DFT results

CH3CHI_ads on platinum (111) by RPBE//rev-vdW-DF2 (remark: the same calculation in rev-vdW-DF2 missed its lab check) -> formation energy (gas-phase references: CH4, HI, H2) 1.67 eV
m-HfO2, defect pair of substitutional Ta on the Hf site and substitutional Ca on the Hf site (TaHf–CaHf), charge -1, atom: Ca with 7 O at 2.20 to 2.40 Å, part of the defect by HSE06 ΔSCF on r2SCAN geometries (remark: such values missed their lab check, which had only other elements) -> ΔE_B(Ca 2p) relative to Ca_Hf (q = -2) 0.34 eV
C diffusion along the coincident-site Ir(111)/TaN(0001) heterointerface (Ta-terminated, WC-type TaN), periodic interface cell with 16:13 surface cells, 13.9° between the lattices, TaN strain 2.7% × 2.7% by RPBE (remark: the same calculation in r2SCAN missed its lab check; an idealized interface) -> segregation energy from the Ir lattice interior, most stable bulk site as reference (negative = stable segregation) -1.93 eV
GaF3(01-12), fivefold site, reaction GaH* + F* + SiH4(g) → GaH2* + SiH3F(g) at a top Ga atom (originally bonded to 5 F), surface area of 2.01 nm² per cell by r2SCAN+rVV10 (remark: not checked against measurements; a state may be metastable) -> ΔE of ligand uptake 0.25 eV
an extra Ir atom in amorphous Si2N2O, mean over cells' lowest sites by PBEsol on r2SCAN geometries (remark: not checked against measurements; a learned potential made the glass; the guest binds to a flaw of the glass in some cells; inside a band) -> transition level ε(+2/+3) measured from the VBM -0.90 eV
Ir(111), with a quarter layer of O in fcc hollows (2×2), Br atom (bonded to Si) of intact adsorbed SiBr4, coverage 0.98 per nm² by RPBE ΔSCF on r2SCAN+rVV10 geometries (remark: not checked against measurements; at best metastable, as a reacted form is lower) -> BE(Br 3d5/2) + Φ(adsorbate-free surface) − BE(Br 3d5/2, Br bonded to Si in SiBr4 gas) -1.96 eV
CdTe, substitutional Sb on the Cd site (SbCd), μ_tot(q = +1) = 0 μB, μ_tot(q = 0) = 1 μB by HSE06 -> ΔQ (+1/0) 10.40 amu^½ Å, largest atomic displacement between the +1 and 0 charge states 0.76 Å
CHOH/C54-TiSi2(131) (Si/Ti-terminated, axis convention a < b < c) by rev-vdW-DF2 -> nearest-neighbour C_ads–Si_surf distance 1.86 Å, nearest-neighbour C_ads–Ti_surf distance 2.23 Å, nearest-neighbour O_ads–Ti_surf distance 2.10 Å, d_C–H of the adsorbed species 1.11 Å, d_C–O of the adsorbed species 1.47 Å, d_O–H of the adsorbed species 0.98 Å
bare a-Al2O3, ligand transfer O* + TiF4 → O-TiF3* + F*, which hands F to a top Al atom (originally bonded to 3 O), surface area of 1.11 nm² per cell by r2SCAN+rVV10 (remark: not checked against measurements; includes a rearrangement of the surface; one patch of a glass that a learned potential made) -> reaction energy referenced to the separated reactants -2.79 eV
a shorted capacitor of polar (Pca21) HfO2 (001) between Ti-ended TiN(111) electrodes, 8 cation planes thick, rock-salt TiN strained to fit the film, abrupt single-domain model, polarization counted from cubic fluorite, with 1/2 O removed and 1/2 N added for each outermost cation at its top interface, polarized away from the top interface, at the interface that the polarization points toward by r2SCAN+rVV10 (remark: not checked against measurements) -> areal density of contacts between oxygen in the film and titanium in the electrode 12.7 per nm², closest O(film)···Ti(electrode) contact 1.97 Å, ⟨d⟩ of O(film)–Ti(electrode) contacts 2.12 Å, areal density of contacts between hafnium in the film and titanium in the electrode 28.0 per nm², closest Hf(film)···Ti(electrode) contact 2.85 Å, ⟨d⟩ of Hf(film)–Ti(electrode) contacts 3.30 Å
a shorted capacitor of polar (Pca21) Hf0.5Zr0.5O2 (001) between Si-ended CoSi2(001) electrodes, 8 cation planes thick, ordered alloy, fluorite-type CoSi2 strained to fit the film, abrupt single-domain model, polarization counted from cubic fluorite, with 1/2 O added for each outermost cation at its top interface, polarized toward the top interface, at the interface that the polarization points away from by r2SCAN+rVV10 (remark: not checked against measurements; the electrode is strained by up to 5.1%) -> areal density of contacts between hafnium in the film and silicon in the electrode 11.4 per nm², closest Hf(film)···Si(electrode) contact 3.18 Å, ⟨d⟩ of Hf(film)–Si(electrode) contacts 3.31 Å
the reaction RuF5* → RuF4* + F* on Ru(0001) precovered with 7.9 CO per nm², 1.02 nm² cell by rev-vdW-DF2 -> breaking Ru-F bond distance at the TS 2.58 Å, ν_imag of the transition state (magnitude, slab frozen) 76 cm-1, transition-state net Bader charge of the adsorbate -1.50 e, E_ZPE(TS) − E_ZPE(IS) -0.04 eV